Calculations on polar Pca2₁ orthorhombic HfO2 ((111)-oriented film, 0% biaxial strain) with r2SCAN+rVV10 yield a mean Bader charge of Hf of 2.73 e and a mean Bader charge of O of -1.37 e.
Calculations on ferroelectric Pca21-phase Hf0.5Zr0.5O2 with uncompensated V_O (1.56% of O sites) (zero pressure, one Hf16Zr16O63 SQS) with r2SCAN+rVV10 yield a mean Bader charge of Hf of 2.73 e, a mean Bader charge of Zr of 2.61 e and a mean Bader charge of O of -1.36 e.